DFT results

| formula | system | method | remark | tungsten 4f7/2 electron binding energy below the Fermi level after calibration against a single experimental peak [eV] | W 4f7/2 chemical shift referenced to the substrate's own W 4f7/2 line [eV] | initial-state contribution to the substrate-referenced tungsten 4f7/2 binding-energy shift [eV] | screening component of the substrate-referenced tungsten 4f7/2 binding-energy shift [eV] |
|---|---|---|---|---|---|---|---|
| uncovered (110) face of tungsten | surface W atom (bonded to 10 W, and to F of the adsorbate; level with the adsorbate-free surface's top heavy atom; one of 4 alike) beside reacted XeF2 (split into Xe (on W) and 2 × F (on W)), areal coverage of 0.88 per square nanometer | r²SCAN ΔSCF on r²SCAN+rVV10 geometries | its lab check passed, but had no case like this; other products may be lower | 31.40 | 0.01 | 0.24 | -0.23 |